Q: What does r2SCAN+rVV10 on rescaled PBEsol geometries give for the Mo impurity on the (0001) surface of hexagonal Ru (P63/mmc) (molybdenum replacing a surface-layer ruthenium atom at the foot of a close-packed B step with a triangular microfacet, one solute per 8.1 Å of step, on unreconstructed vicinal (01-19) with terraces of mean width 10.5 Å separated by alternating A and B steps)?
A: The magnetic moment on the Mo atom is 0.0 Bohr magnetons.